Calculated properties

When TiSi (Cmmm) is calculated with PBEsol (remark: doubtful: a label or description may not fit the structure that was computed), the atomic volume is 14.2 Å3/atom.
When the point defect V_Ge^× (site 4 of 6) in Ge3Si (#160) (72 atoms/cell) is calculated with r2SCAN, the mean outward displacement of first-shell atoms from the defect site is -0.609 angstrom and the maximum displacement of a host atom from its unrelaxed position is 2.307 angstrom.